Computed values

compound & space group & case & theory & remark & result \\
\hline
O vacancy with added N near the interface of orthorhombic Hf₀.₅Zr₀.₅O₂(100) on amorphous SiO₂ & - & at a depth of 0.7 Å in orthorhombic Hf₀.₅Zr₀.₅O₂, measured from interface 1 & r2SCAN & one site in one model; the defect moves or rebonds away from this site; includes a wider rearrangement of the stack; its depth differs with its charge; the same calculation in HSE06 missed its lab check & Fermi energy, from the orthorhombic Hf₀.₅Zr₀.₅O₂ VBM, at which charge states +5 and +4 are equally stable 0.94 eV \\
decomposition of Al(CH₃)₃* to Al(CH₃)₂* + CH₃* on CH₃-covered Al/Ni-terminated NiAl(110) at 5.3 CH₃/nm² & - & in-plane cell area 0.94 nm² & optB88-vdW//rev-vdW-DF2 & the same calculation in rev-vdW-DF2 missed its lab check on clean surfaces' barriers; the saddle has no imaginary mode on a rigid slab & transition-state energy relative to the separately adsorbed products 0.33 eV \\
(001)Si/Si₃N₄ structure & - & Si vacancy (charge -1; spin moment 1 μB; 3.8 Å into the Si from the interface; nearest its centre are Si at 2.1 Å, Si at 2.2 Å and Si at 2.3 Å) in a stack & PBEsol on HSE06 geometries & atoms' shifts narrowly missed their lab check; one small model of the interface; atoms move off their sites & initial-state contribution to the defect-induced N 1s binding-energy shift of an atom 4.2 Å from the defect's center -0.29 eV \\
SnS-type PbSnSeTe monolayer with an upper Sn–Te sublayer and a lower Pb–Se sublayer & - & uniform polarization reversal at fixed lattice & r2SCAN & not checked against measurements & energy barrier ΔE for ferroelectric switching 8.26 meV per 4-atom cell \\
orthorhombic nickel monosilicide & No. 62 & vacancy-assisted cadmium migration, substitutional on the Si site, paired with a Si vacancy, b < a < c setting & r2SCAN & - & cadmium Bader net charge in the minimum-energy state 0.34 e; μ(Cd) in the lowest-energy state 0 μ_B; ground-state relaxation volume 2.6 Å^3; closest Cd-Ni contact in the lowest-energy structure 2.44 Å; closest Cd-Si contact in the lowest-energy structure 2.66 Å \\
amorphous In-Zn mixed oxide with a molar In-to-Zn ratio of 1:1 & - & O atom (bonded to 1 In and 3 Zn; 3.53 Å from the defect) at an O vacancy (charge +2; the missing O was bonded to 2 In and 2 Zn; nearest metals In at 2.2 Å, Zn at 2.3 Å, Zn at 2.5 Å, In at 2.7 Å and Zn at 2.9 Å) & LAK on r2SCAN geometries & such values missed their lab check; a learned potential made the glass; includes a lasting rearrangement of the glass & ¹⁷O quadrupole coupling C_Q (eQV_zz/h) -2.56 MHz \\
amorphous phase of In-Ga-Zn-O with 1:3:2 cation stoichiometry & - & Ga atom (bonded to 4 O; 2.43 Å from the defect) at interstitial H (charge -1; as H on metal; nearest metals In at 1.8 Å, In at 2.3 Å, Ga at 2.4 Å, Ga at 2.7 Å and Ga at 3.1 Å) & HSE06 on r2SCAN geometries & such values missed their lab check; a learned potential made the glass; usually not the lowest form at this charge; includes a lasting rearrangement of the glass & nuclear quadrupole coupling constant C_Q of ⁷¹Ga 11.8 MHz \\
amorphous In-Ga mixed oxide with a molar In-to-Ga ratio of 1:1 & - & hydroxyl's O at interstitial H (charge +1) & LAK with a full core hole on r2SCAN geometries & such values missed their lab check; a learned potential made the glass; some sites include a lasting rearrangement of the glass & ⟨E_onset⟩ of the O K edge (mean of 5 sites coordinated to 3 In, σ_abs = 0.25 Mb, broadening 1 eV, aligned to exp. ZnO peak) 533.43 eV; mean O K-edge leading-edge position at 0.25 Mb for the 9 sites with 1 In and 1 Ga in the first coordination shell (1 eV broadening, calibrated to the experimental ZnO peak position) 533.23 eV; center of gravity of the O K-edge absorption from 528 to 548 eV (mean of 32 sites, 1 eV broadening, energy scale calibrated to the measured ZnO peak) 539.52 eV; O K-edge absorption centroid (528–548 eV, 1 eV broadening, calibrated to the measured ZnO peak, minimum over 32 sites) 538.66 eV; highest of 32 site-resolved oxygen K-edge absorption centroids (taken from 528 to 548 eV, spectra broadened by 1 eV and calibrated to the experimental ZnO peak) 540.05 eV; dispersion (1 s.d.) of oxygen K-edge X-ray absorption centroids across 32 sites 0.32 eV \\